## amorphous InGaZnO4 of low density (5.53 g/cm³), O atom (bonded to 3 In; 3.28 Å from the defect) at interstitial H (charge +1; as a hydroxyl; nearest metals Zn at 2.5 Å, Zn at 2.5 Å, In at 2.8 Å, Zn at 3.4 Å and In at 3.5 Å)
r²SCAN results
remark: such values missed their lab check; a learned potential made the glass
C_Q(¹⁷O): 3.68 MHz
asymmetry parameter η of the electric field gradient tensor: 0.67